{"formula": "manganese(II) chromate", "sg": "Cmmm", "xc": "r2SCAN+U", "density [g/cm³]": 5.03}
{"formula": "beryllium diphosphate", "sg": "C2", "xc": "r2SCAN+rVV10", "density [g/cm³]": 2.49, "energy above competing phases [meV/atom]": 9, "cohesive energy [eV/atom]": 5.82}
{"formula": "CeY2ScO6", "sg": "P-1", "xc": "r2SCAN+U", "density [g/cm³]": 5.17, "energy above competing phases [meV/atom]": 31}
{"formula": "LuTeF", "sg": "Cmcm", "xc": "r2SCAN+rVV10", "density [g/cm³]": 7.72, "energy above competing phases [meV/atom]": 41, "cohesive energy [eV/atom]": 5.46}
{"formula": "Ti4Ta7C7F2", "sg": "P3m1", "xc": "r2SCAN+rVV10", "density [g/cm³]": 10.85, "energy above competing phases [meV/atom]": 1, "cohesive energy [eV/atom]": 7.91, "states at Fermi level [per eV per atom]": 0.31}
{"formula": "Ni4P", "sg": "P-421c", "xc": "GGA-PBE", "density [g/cm³]": 7.87, "energy above competing phases [meV/atom]": 58, "cohesive energy [eV/atom]": 4.80, "states at Fermi level [per eV per atom]": 0.95, "experimental value": "Ni4P (amorphous): density = 8.13 g/cm³"}
{"formula": "LuOI", "sg": "Pnma", "xc": "r2SCAN+rVV10", "density [g/cm³]": 7.83, "energy above competing phases [meV/atom]": 257, "cohesive energy [eV/atom]": 5.66}
{"formula": "K2CoO2", "sg": "Ibam", "xc": "r²SCAN", "density [g/cm³]": 3.39, "energy above competing phases [meV/atom]": 110, "cohesive energy [eV/atom]": 3.69}